Q: What does r2SCAN give for a trirutile ZnTa2O6(001) slab (terminated by a half layer of ZnO2 over Ta, from the bulk band edges)?
A: The electron affinity is 3.6 eV.

Q: What does r2SCAN with HSE06 band edges give for an O vacancy defect in wolframite-type ScTaO4 (4g site at (0.28, 0.39, 0.06)) (remark: further charges may be stable)?
A: The transition level above valence band (+2/+1) is 3.65 eV, the transition level below conduction band (+2/+1) is 2.15 eV, the transition level above valence band (+1/0) is 3.99 eV, the transition level below conduction band (+1/0) is 1.81 eV, the transition level above valence band (0/-1) is 5.08 eV and the transition level below conduction band (0/-1) is 0.72 eV.

Q: What does r2SCAN give for a Sc5WRu6(100) slab (#65) (terminated by Sc5WRu6 over Sc5WRu6)?
A: The tensile surface stress averaged over directions is 1.8 N/m.

Task: estimate the r2SCAN with HSE06 band edges result for a H interstitial defect in BaLa2ZnO5 (#140) (growth conditions most conducive to defect formation).
Answer: formation energy with Fermi level in mid gap 0.82 eV

Task: estimate the r2SCAN+rVV10 result for ZrNI (#166).
Answer: layer electron affinity 4.43 eV, layer thickness between outermost nuclei 6.95 Å, layer strain when freed 0.0 %, layer spacing in the crystal 10.52 Å and shortest contact between layers 4.17 Å

Task: estimate the r2SCAN result for the (100) surface of ZrMoO5 (C2/c) (ending in O over O and ZrMoO, from the bulk band edges).
Answer: ionization energy 7.2 eV

Task: estimate the r2SCAN result for a BaZn(CN2)2(100) slab (#61) (terminated by Zn over N).
Answer: calculated gap at face 3.75 eV

Task: estimate the r2SCAN with HSE06 band edges result for Co on Rh's site in delafossite CuRhO2 (R-3m).
Answer: transition level above valence band (0/-1) 1.47 eV and transition level below conduction band (0/-1) 0.78 eV